Calculated properties

Crystal  Space group  System  Theory  Remark  Electron effective mass [m_e]
ordered AgAlSTe0.5Se0.5  P1  -  rMS-RPBEl  -  0.19
ordered In0.6Ga0.4P0.2As0.8  Cm  -  r²SCAN  -  0.03
BeZnTe2  P3m1  -  PBEsol+D3(BJ)  -  0.36
NiRe2O8  P-3m1  ultrathin sheet, 1 layer  HISS  -  5.19
ordered W0.5Mo0.5S1.5Te0.5  Pm  ultrathin sheet, 2 layers  r²SCAN+D3(BJ)  doubtful  0.62
Mg2Pb3S3Se2  R3m  -  AM05  -  0.29
ScGeBiTe4  R3m  -  rev-vdW-DF2  -  0.50
ordered Mg0.5Zn0.5Te0.75Se0.25  Pm  -  GGA-PBEsol  -  0.14
ScBiSb2S3Te3  Pm  -  rev-vdW-DF2  -  0.44
Li12Ta3BiO16  R3m  -  r²SCAN  -  1.91
FrRbK2Br3Cl  Pm  -  GGA-PBEsol  -  0.37
IrI3  C2/m  -  rev-vdW-DF2  doubtful  0.77
Nb3Ni5Sb5  C2  -  LDA  -  0.75
Sc2Se3  P2_1/m  -  LDA  doubtful  0.77
BaNiO2  P3_121  -  LDA+U  -  0.62
ordered Ge0.5Sn0.5S0.5Te0.5  Cm  -  GGA-PBEsol  doubtful: the gap is so narrow that the bands may be inverted  0.11